Computed values

[r2SCAN-D4//ωB97X-D3(BJ)] gas-phase dissociative ionization e⁻ + LaMe2(OH) → LaMe(OH) + CH3⁺ + 2 e⁻ (remark: not checked against measurements): thermochemical threshold E_th(0 K) = 12.53 eV
[ωB97M-V//ωB97X-D3(BJ)] electron-impact dissociative attachment of HNiPr2 gas forming (CH3)2CHNHC(CH3)2 and H⁻, parent molecule: diisopropylamine (remark: not checked against measurements): thermochemical threshold E_th(0 K) = 3.01 eV